First-principles data

Task: estimate the r2SCAN+SOC result for Nb3W3Mo2 in Cmm2, No. 35.
Answer: density of states within about 0.2 eV of the Fermi level 0.555 states/eV per atom